{"compound": "NpTl2Cs3Cl9", "space_group": "P-3m1", "method": "r2SCAN+U", "n(Cs 5p) per atom summed over filled states": 6.0, "centre of gravity of the occupied Cs 5p states with respect to the top of the valence band [eV]": -8.04, "n(Tl 6s) per atom summed over filled states": 1.9, "centre of gravity of the occupied Tl 6s states with respect to the top of the valence band [eV]": -3.44, "n(Tl 6p) per atom summed over filled states": 0.9, "n(Np 6d) per atom summed over filled states": 2.2}
{"compound": "SrCaAl", "space_group": "Cmcm", "method": "DFT-r2SCAN", "ρλ along the worst axis [×10⁻¹⁶ Ω m²]": 41.4, "current spin polarization [%]": -16}
{"compound": "HoCoGa5", "space_group": "P4/mmm", "method": "DFT-r2SCAN", "remark": "metallic, and in good metals electrons carry most of the heat", "K/G": 1.59, "P-wave velocity VP [km/s]": 4.73, "transverse acoustic velocity [km/s]": 2.77, "Debye-averaged speed of sound [km/s]": 3.07, "Debye temperature TD [K]": 357, "minimum lattice thermal conductivity κ_min [W/mK]": 0.87}
{"compound": "MgCu4Ge2", "space_group": "R-3m", "method": "DFT-r2SCAN", "bandwidth of hyperbolic dispersion [eV]": 0.00, "absorptive part ε2 of the interband dielectric function averaged from 800 to 2500 nm": 33}
{"compound": "Ga2Au3Y", "space_group": "C2/m", "method": "DFT-r2SCAN", "reflectivity (450 nm) [%]": 57, "reflectivity (550 nm) [%]": 63, "reflectivity (633 nm) [%]": 66, "reflectivity (650 nm) [%]": 67}
{"compound": "Zn8Ru3La3", "space_group": "Immm", "method": "DFT-r2SCAN", "L*": 81, "a* coordinate in CIELAB color space": 1, "CIE 1976 b* coordinate": 2, "CIE 1976 a,b chroma": 3}
{"compound": "Cu5PdS4", "space_group": "Pmmn", "method": "DFT-r2SCAN", "formation energy [eV/atom]": -0.20}
{"compound": "TiMnFe2Ir2Al2", "space_group": "C2", "method": "DFT-r2SCAN", "volume [Å³/atom]": 13.4}
{"compound": "Ga5Co2Ba", "space_group": "Immm", "method": "DFT-r2SCAN", "minimum cobalt–gallium bond distance d_min [Å]": 2.25, "minimum barium–gallium bond distance d_min [Å]": 3.44}
{"compound": "MnTbO4", "space_group": "I4_1/amd", "method": "r2SCAN+U", "electron effective mass m* [m_0]": 5.20}
{"compound": "ThTeO5", "space_group": "C2/c", "method": "r2SCAN shifted to the HSE06 gap", "n∞": 1.91, "ε∞": 3.65, "index of refraction at 589 nm": 1.94, "long-wavelength refractive-index anisotropy": 0.082, "birefringence Δn at 589 nm": 0.091, "Abbe's number": 39}
{"compound": "Sc2Rb3Cl9", "space_group": "R-3c", "method": "r2SCAN+rVV10", "principal component of the electric field gradient at the rubidium site [×10²¹ V/m²]": -0.66, "Rb-site field-gradient asymmetry parameter": 0.89, "size of the Rb NMR quadrupolar coupling CQ [MHz]": 2.13, "highest nuclear quadrupole resonance frequency of rubidium [MHz]": 1.19, "principal component of the electric field gradient at the scandium site [×10²¹ V/m²]": 1.13, "Sc-site field-gradient asymmetry parameter": 0.00}